DFT results

Sn on Zr's site in monoclinic ZrO2 in P21/c (charge +1, spin 1/2, about C1 symmetry, nucleus: Zr with 7 O at 2.04 to 2.25 Å, 2.22 Å from the atom with the most spin) was studied in r2SCAN on HSE06 geometries (remark: the isotropic part lacks core polarization; in a test radical the isotropic part was over 25% off the all-electron value), where its anisotropic component (A∥ − A_iso)/2 of the ⁹¹Zr hyperfine tensor equals 0.42 MHz.
A complex of an O interstitial and an interstitial H atom in monoclinic HfZrO4 (HZO) in Pc, monoclinic (polar orthorhombic phase, Hf and Zr in alternate (001) planes, charge 0, spin 1/2, about C1 symmetry, nucleus: Zr with 7 O at 2.10 to 2.24 Å, 3.6 Å from the atom with the most spin) was studied in HSE06 (remark: this charge is never the stable one; the isotropic part lacks core polarization), where its anisotropic component (A∥ − A_iso)/2 of the ⁹¹Zr hyperfine tensor equals -0.92 MHz.